{"formula": "ordered In0.4Ga0.6N", "sg": "I-4m2", "xc": "PET-MAD-S 1.6+D3(BJ) (machine-learned potential)", "remark": "without LO-TO splitting", "highest optical phonon frequency at Γ [cm⁻¹]": 676}
{"formula": "Rb2LiAlCl6", "sg": "Fm-3m", "xc": "DFT-r2SCAN", "enthalpy of formation [eV per atom]": -2.06}
{"formula": "LiLa2CuO2S2", "sg": "P-4m2", "case": "-1.6% biaxial strain in the (100) plane", "xc": "evGW0@r2SCAN", "calculated E_gap [eV]": 3.69}
{"formula": "Heusler ScPd2In", "sg": "Fm-3m", "xc": "OFR2", "average volume per atom [Å³ per atom]": 17.1}
{"formula": "YCrF6", "sg": "R-3", "xc": "PBE0", "remark": "without LO-TO splitting", "highest optical phonon frequency at Γ [cm⁻¹]": 650}
{"formula": "potassium metatitanate (K2TiO3)", "sg": "Imm2", "xc": "TM", "remark": "doubtful", "m_e* [m₀]": 2.50}
{"formula": "Sc2Ru4BCSi2", "sg": "Amm2", "xc": "PET-OMat-S (machine-learned potential)", "bulk modulus K [GPa]": 192}
{"formula": "Ca2CdWO6", "sg": "R3", "xc": "CHGNet 0.3.0+D3(BJ) (machine-learned potential)", "average volume per atom [Å³ per atom]": 13.4}
{"formula": "Mg2SnSiN4", "sg": "I-42m", "case": "-1.5% uniaxial strain along [100]", "xc": "DFT-PBEsol", "total (electronic + ionic) dielectric constant": 9.6}
{"formula": "gallium bismuthide (GaBi)", "sg": "Fm-3m", "xc": "HISS", "density of electronic states g(E) within roughly 0.2 eV on either side of the Fermi level [states/eV per atom]": 0.493, "mean Fermi velocity ⟨v_F⟩ [10⁵ m/s]": 13.95}
{"formula": "BiSb3Se6", "sg": "Pm", "xc": "r2SCAN+D3(BJ)", "lattice parameter a [angstrom]": 7.060, "b [angstrom]": 4.050, "unit-cell parameter c [angstrom]": 9.980, "D_calc [g/cm³]": 6.274, "⟨d_NN⟩ [angstrom]": 2.778, "lattice parameter β (conventional cell) [deg]": 103.6}
{"formula": "MgLa2", "sg": "Cmcm", "case": "+0.5% biaxial strain in the (001) plane", "xc": "DFT-r2SCAN", "longest La–X distance (X = first-shell neighbor) [angstrom]": 4.193, "ε_zz (z normal to the (001) plane) [%]": -0.306}